Computed values

CaSb (P-62m), Cd_Sb (site 2 of 2), 1 in 18 by HSE (remark: doubtful) → substitution energy 1.1 eV
Li5O6Re (C2/m), Pb_Li (site 1 of 3), 1 in 20 by r²SCAN → net spin moment of the cell 1 μB, largest spin moment on one atom 0.264 μB
Cu2Te (C2/m), neutral Cu interstitial, 24-atom cell by rVV10 → density of states within about 0.4 eV of the Fermi level 0.273 states/eV per atom
N3Ti2Zr (C2/m) by r²SCAN → volume 10 Å³ per atom
Ca4In2O (I41/amd), (001) face, 13.7 Å film by HISS (remark: doubtful: it includes the strain energy of another functional's geometry) → surface energy 0.8 J/m²
Ta5W (Cmmm), V_Ta^× (next to 12 Ta and 2 W), 24-atom cell, Ta-rich by r2SCAN+SOC (remark: doubtful: it includes the strain energy of another functional's geometry) → formation energy 3.6 eV
Hf4SSeTe6 (Pm) by r2SCAN+D3(BJ) → calculated gap between filled and empty levels 0.095 eV
Au6CaLa5 (Immm) by optB88-vdW → density of states within about 0.4 eV of the Fermi level 0.868 states/eV per atom
molybdenite (molybdenum(IV) sulfide) (P63/mmc) by B3LYP → calculated widest gap near the Fermi level 1.852 eV, calculated gap between filled and empty levels 1.852 eV
Rh2RuTa (Cmcm) by r2SCAN+SOC (remark: doubtful: it includes the strain energy of another functional's geometry) → formation energy -0.5 eV per atom
RhCu3Al6 (P3m1), Sn substituting for Al (site 1 of 6), 1 in 18 by GGA-PBEsol → substitution energy 0.8 eV
Y2Sc2O (P4/mmm), Lu substituting for Sc (12-fold site), 1 in 12 by DFT-LDA → density of states within about 0.4 eV of the Fermi level 1.143 states/eV per atom
Ca2GeNi2, thin (100)-oriented layer, about 9 Å thick (on the ordered crystal's own axes), with Ba for the outermost Ca by r2SCAN-L → density of states within about 0.2 eV of the Fermi level 0.640 states/eV per atom
GeHf2 (I4/mcm), Ta_Hf, 1 in 16 by r²SCAN → density of states within about 0.4 eV of the Fermi level 0.369 states/eV per atom
Al4HfNi2Zn (I4/mmm), W_Hf, 1 in 4 by GAM → density of states within about 0.4 eV of the Fermi level 0.326 states/eV per atom
Ba4Zn4N (I4/mmm) by HSE → density of states within about 0.4 eV of the Fermi level 0.630 states/eV per atom
In4Ga3Sb7 (Cm), Ge substituting for In (site 1 of 4), 1 in 12 by r²SCAN → calculated gap between filled and empty levels 0.000 eV
BBa2Pd6Sb (C2/m), B_Pd^×, 30-atom cell by HSE → density of states within about 0.4 eV of the Fermi level 0.349 states/eV per atom
SrLa3Al8 (Cm), neutral La interstitial, 36-atom cell by MS0 → density of states within about 0.4 eV of the Fermi level 0.494 states/eV per atom
PbSSeSn (Cm), (010) face, 6.3 Å film by PET-OMat-S (machine-learned potential) → surface energy 0.4 J/m²
Ag9BiIn2 (P4/mmm), In_i^×, 24-atom cell, from the pure elements by HSE (remark: doubtful: it includes the strain energy of another functional's geometry) → formation energy 2.3 eV
Co5Si3 (P63/mcm), Al_Co (8-fold site), 1 in 20 by r2SCAN+rVV10 (remark: doubtful: it includes the strain energy of another functional's geometry) → substitution energy 0.5 eV
RhRuZr4 (P4/mmm) by DFT-LDA (remark: doubtful: it includes the strain energy of another functional's geometry) → formation energy -0.5 eV per atom
In3PAs2 (P-3m1), neutral In vacancy (next to 6 As), 24-atom cell, from the pure elements by r²SCAN (remark: doubtful: it includes the strain energy of another functional's geometry) → formation energy 2.2 eV